crystal; system; functional; remark; ⁶⁷Zn isotropic hyperfine parameter A_iso [MHz]; smallest-magnitude ⁶⁷Zn A-tensor principal component [MHz]; intermediate-magnitude principal value of the ⁶⁷Zn hyperfine tensor [MHz]; principal value of A(⁶⁷Zn) with the largest magnitude [MHz]
a-Ga-Zn-O (cation ratio Ga:Zn = 1:5); "Zn atom (neighbours O at 1.89, 1.96, 2.06 and 2.15 Å; nearest metal Zn at 2.69 Å; 4.09 Å from the defect) at interstitial H (charge 0; as H on metal; nearest metals Zn at 1.6 Å, Zn at 1.7 Å, Zn at 2.6 Å, Zn at 2.7 Å and Ga at 3.3 Å)"; r²SCAN; "a learned potential made the glass; the structure isn't a minimum in HSE06; the isotropic part lacks core polarization; this form is never the stable one in HSE06"; -11.6; -9.3; -10.3; -15.3
amorphous InGaZnO4; "Zn atom (neighbours O at 1.89, 1.93, 2.02 and 2.20 Å; H at 1.75 Å; nearest metal Ga at 2.96 Å; 1.75 Å from the defect) at interstitial H (charge 0; as H on metal; nearest metals Zn at 1.8 Å, Zn at 2.3 Å, In at 3.2 Å, Ga at 3.2 Å and In at 3.3 Å)"; HSE06 on r2SCAN geometries; "a learned potential made the glass; the structure isn't a minimum in HSE06; the isotropic part lacks core polarization; this form is never the stable one in HSE06"; -59.7; -35.7; -64.4; -78.9
a-Ga-Zn-O (cation ratio Ga:Zn = 1:1); "Zn atom (neighbours O at 1.93, 2.01, 2.05 and 2.06 Å; H at 1.73 Å; nearest metal Zn at 2.97 Å; 1.73 Å from the defect) at interstitial H (charge 0; as H on metal; nearest metals Zn at 1.7 Å, Zn at 2.0 Å, Ga at 3.0 Å, Ga at 3.1 Å and Ga at 3.1 Å)"; r²SCAN; "a learned potential made the glass; the isotropic part lacks core polarization; this form is never the stable one in HSE06"; -6.0; -5.6; 14.8; -27.2
a-In–Ga–Zn–O with cation ratio In:Ga:Zn = 1:3:6; "Zn atom (neighbours O at 1.94, 1.94, 2.02 and 2.27 Å; nearest metal Ga at 3.01 Å; 4.87 Å from the defect) at an O vacancy (charge +1; the missing O was bonded to 1 Ga and 2 Zn; nearest metals Zn at 1.6 Å, Ga at 1.8 Å, Zn at 2.4 Å, Zn at 2.6 Å and Ga at 2.8 Å)"; LAK on r2SCAN geometries; "not checked against measurements; a learned potential made the glass; the isotropic part lacks core polarization; this form is never the stable one in HSE06"; 7.6; 6.4; 7.4; 8.9